Computed values

compound  case  functional  remark  result
amorphous gallium zinc oxide with an atomic Ga:Zn ratio of 2:1  Ga atom (bonded to 4 O; 3.68 Å from the defect) at interstitial H (charge -1; as a hydroxyl; nearest metals Zn at 2.6 Å, Zn at 2.6 Å, Zn at 2.6 Å, Zn at 2.7 Å and Zn at 2.7 Å)  LAK on r2SCAN geometries  such values missed their lab check; a learned potential made the glass; metals trap two of the electrons, and in HSE06 such forms are almost never as stable as charge +1; includes a lasting rearrangement of the glass  ⁷¹Ga quadrupole coupling C_Q (eQV_zz/h) 12.3 MHz
Ti-substituted Pca2₁ Hf$_{0.5}$Zr$_{0.5}$O$_{2}$, 9.38% of cation sites  fully relaxed, one Zr$_{15}$Hf$_{14}$Ti$_{3}$O$_{64}$ special quasirandom structure (SQS), single-domain, x_1 along the long axis and x_3 along P, with P referenced to fluorite  HSE06  not checked against measurements  e33 -1.73 C/m²; e31 -3.09 C/m²; e32 -1.97 C/m²; e15 -0.60 C/m²; e24 0.59 C/m²
amorphous gallium zinc oxide with an atomic Ga:Zn ratio of 1:2  O atom (bonded to 4 Zn; 3.59 Å from the defect) at interstitial H (charge +1; as a hydroxyl; nearest metals Zn at 2.5 Å, Zn at 2.5 Å, Zn at 2.7 Å, Zn at 2.9 Å and Zn at 3.2 Å)  LAK on r2SCAN geometries  such values missed their lab check; a learned potential made the glass; includes a lasting rearrangement of the glass; the sign means little, as η is near 1  electric quadrupole coupling constant C_Q of the O-17 nucleus -1.57 MHz
a-Al$_{2}$O$_{3}$ (7.2 OH/nm²)  C atom (bonded to 2 H and 2 F) of intact adsorbed CH2F2, adsorption density 0.90 nm⁻²  PBEsol ΔSCF on r2SCAN+rVV10 geometries  not checked against measurements; one small patch, and a learned potential made the glass; the surface is metastable, as it has a lower form; less sure, as electrons probably drifted into a level that the hole pulls down  C 1s core-electron binding energy shift (ΔCEBE) from C attached to 2 H and 2 F in an isolated CH$_{2}$F$_{2}$ molecule -0.68 eV